Calculated properties

monoclinic HfO2, P on the O site, O site with 3 Hf ligands, mean bond length 2.08 Å, net spin moment 0 μB when the charge is +1 and 1 μB when it is 0 by HSE06 (remark: it has rearranged away from the named sites; a lower electronic state was found; one charge is never the lowest (negative U); other motions may carry the capture; the carrier changes its orbital on the way; the host also self-traps holes; such barriers missed their lab check, and real ones can be far lower) -> Marcus activation energy for hole capture by the defect in charge state 0 0.39 eV